HfTiNi2Si2 in R3m
functional: HSE06 hybrid DFT
cell volume per atom: 14.9 Å^3/atom

Ca₂LaNbO₆ in P2₁/c, monoclinic, under uniaxial strain of -0.5% in the [001] direction
functional: HSE06 hybrid DFT
computed band gap E_g: 4.82 eV

GaHf₃MnSb₂Zr₂ in Amm2, orthorhombic, FM spin arrangement
functional: MS1
computed band gap E_g: 0.00 eV

GeRu₃ in P6₃/mmc, hexagonal, with the lattice vectors of Fe₃Ge
functional: TASK
average DOS within approximately ±0.2 eV of the Fermi level: 1.353 states/eV per atom

MgP2 in Cmce
functional: r2SCAN meta-GGA
Θ_D (elastic): 523.1 K

F₆PbRe in R3̄m, rhombohedral
functional: r2SCAN meta-GGA
magnetic moment per atom: 0.38 μB/atom

RhPt5 in P4/mmm
functional: r2SCAN meta-GGA
average DOS within approximately ±0.2 eV of the Fermi level: 1.746 states/eV per atom

Cu₂GeS₄Sr in I4̄2m, tetragonal
functional: HSE06 hybrid DFT
density: 4.179 g/cc
mean NN distance: 2.353 angstrom
cell length a: 6.307 angstrom
c lattice constant: 8.303 angstrom
avg. NN distance at the Sr site (4 neighbors): 2.979 angstrom
observed: Cu2GeS4Sr (trigonal): density = 4.12 g/cm³ (from lattice parameters, X-ray)

PdNi3Au3In3 in P3m1, -2.4% biaxial strain in the (0001) plane
functional: SOGGA11
average DOS within approximately ±0.2 eV of the Fermi level: 0.557 states/eV per atom
E(ε) − E(0): 13.77 meV per atom
avg. in-plane stress (+ = tension): -4.966 GPa

PdRu₂Si₂ in P4/mbm, tetragonal
functional: r2SCAN meta-GGA
cell volume per atom: 13.3 Å^3/atom

Ba₂Lu₂O₅ in P4/mmm, tetragonal
functional: mBJ
remark: doubtful
harmonic mean of the directional hole effective masses: 1.849 mₑ

Al₅Sb₃Te₃ in Pmm2, orthorhombic
functional: PBEsol+D3
harmonic mean of the directional hole effective masses: 0.648 mₑ

CdPb₄S₄Te in I4/m, tetragonal, under uniaxial strain of -0.5% in the [100] direction
functional: DFT (PBEsol)
remark: doubtful
harmonic mean of the directional hole effective masses: 0.409 mₑ

FeHf₂N in R3̄m, rhombohedral
functional: RPA@PBEsol
remark: doubtful: it includes the strain energy of another functional's geometry
enthalpy of formation: -0.78 eV/atom

AlCu₂Pt₂ in R3̄m, rhombohedral
functional: WC
computed band gap E_g: 0.00 eV

Ca₃F₁₈GeSn₂ in R32, rhombohedral
functional: rVV10
computed smallest direct gap: 5.380 eV

AuCuIn2O2Se2 in P-4m2, on the lattice of AuCuBi2O2Se2
functional: DFT (PBEsol)
average DOS within approximately ±0.2 eV of the Fermi level: 0.339 states/eV per atom

Al₁₀AsGa₂P₇Sb₄ in Cm, monoclinic
functional: r2SCAN meta-GGA
enthalpy of formation: -0.45 eV/atom

BaPb₄S₅ in Immm, orthorhombic
functional: WC
cell volume per atom: 27.2 Å^3/atom

Al₄GePt in P4/mmm, tetragonal
functional: BEEF-vdW
remark: without LO-TO splitting
top zone-centre optical mode: 346 1/cm

Cl₂F₂Ru in Cmmm, orthorhombic, with the lattice vectors of RuF₂Br₂
functional: r²SCAN+rVV10
Hill shear modulus: 9.46 GPa
aggregate Young's modulus Y (VRH): 21.32 GPa
highest spin magnetic moment among all atomic sites: 1.556 Bohr magnetons
Voigt-Reuss-Hill Poisson ratio ν_VRH: 0.127

FeLa₂Rh₄Sb₃ in P4̄m2, tetragonal
functional: r2SCAN meta-GGA
enthalpy of formation: -0.84 eV/atom

BiCdSbZn₂ in P3̄m1, trigonal
functional: PET-OMAD-S (machine-learned potential)
cell volume per atom: 24.3 Å^3/atom

AgAuPd₂Sn₂ in P3m1, trigonal, with the lattice vectors of AuPd₂NiSn₂
functional: DFT (PBEsol)
average DOS within approximately ±0.2 eV of the Fermi level: 0.290 states/eV per atom

Ni₂Si₂TiW in P2₁/m, monoclinic
functional: r2SCAN meta-GGA
cell volume per atom: 12.7 Å^3/atom

KOTl in C2/m, monoclinic, under uniaxial strain of -1.2% in the [010] direction
functional: WC
m_e*: 0.38 mₑ

Pb₄Sc₂Y in Immm, orthorhombic
functional: r2SCAN meta-GGA
cell volume per atom: 27.8 Å^3/atom

Al₂Cu₂InSc₂Sn in Cmmm, orthorhombic
functional: HSE06 hybrid DFT
remark: without LO-TO splitting
top zone-centre optical mode: 307 1/cm

InO₄Sb in Cmcm, orthorhombic
functional: PET-OMat-S (machine-learned potential)
Hill shear modulus: 27.92 GPa
aggregate Young's modulus Y (VRH): 72.16 GPa
Voigt-Reuss-Hill Poisson ratio ν_VRH: 0.293
longitudinal wave velocity of the polycrystalline aggregate: 4.172 km/s
transverse sound velocity v_t of the polycrystalline aggregate: 2.259 km/s
Θ_D (elastic): 302.9 K

LiMgLa2Co2Si4 in C222
functional: PET-OMat-S (machine-learned potential)
cell volume per atom: 17.7 Å^3/atom

AgS₂Tl in R3̄m, rhombohedral
functional: RPA@r²SCAN
enthalpy of formation: -0.18 eV/atom

AuBa₄Pt₂Zn in P6̄m2, hexagonal, under biaxial strain of +2.4% in the (112̄0) plane
functional: DFT (PBEsol)
average DOS within approximately ±0.2 eV of the Fermi level: 0.742 states/eV per atom